DFT results

[r2SCAN+rVV10] Cu2O(100) with 5.6 bridging OH per nm² (a model of copper's native oxide), reaction HfCl4 → HfCl3* + Cl* at a full inhibitor layer of aniline (bound by aniline + OH* → C6H6N* + H2O; 4.2 per nm²), less one molecule per cell,, 1.43 nm² cell (remark: not checked against measurements): ΔE, separated reactants → adsorbed products = -1.75 eV
[LC-ωPBE-D3(BJ)/SMD//B3LYP-D4 with no outer waters] [SiO2(OH)2]2- + H4SiO4 = [SiO(H2SiO4)(OH)2]2- + H2O (aqueous), ligand, in any protonation state: silicate (remark: not checked against measurements, and ωB97M-V/SMD's mean absolute error on binding constants is 8.1 log units): logarithmic equilibrium constant log K at 25 °C = 10.5